Formula	Case	Functional	Remark	Result
bare Si(100) p(2×2) surface with tilted dimers	surface Si atom (bonded to 3 Si, and to N of the adsorbate; 0.4 Å below the adsorbate-free surface's top heavy atom) beside reacted SiH(NMe2)3 (split into C4H13N2Si (on Si) and C2H6N (on Si)), surface concentration Γ = 0.85 nm⁻²	PBEsol ΔSCF on r2SCAN+rVV10 geometries	its lab check passed, but had no case like this; other products may be lower	Si 2p3/2 core-level binding energy (CLBE, from the surface's pre-adsorption vacuum level, aligned to one measured peak) 105.03 eV; Si 2p3/2 core-level shift with respect to the substrate line 0.68 eV
amorphous SiO2 surface with OH at an areal density of 4.1 nm⁻²	Si atom (in a molecule with no bond to the surface; bonded to 4 O) of intact adsorbed Si(OEt)4, surface concentration Γ = 0.69 nm⁻²	r2SCAN ΔSCF on r2SCAN+rVV10 geometries	its lab check passed, but had no case like this; one small patch, and a learned potential made the glass; the surface is metastable, as it has a lower form	Si 2p3/2 core-level binding energy (CLBE, from the surface's pre-adsorption vacuum level, aligned to one measured peak) 108.00 eV; Si 2p3/2 core-level shift with respect to the substrate line -0.86 eV; Si 2p3/2 initial-state shift vs. the substrate line -0.90 eV; ΔBE_final(Si 2p3/2) vs. substrate peak 0.04 eV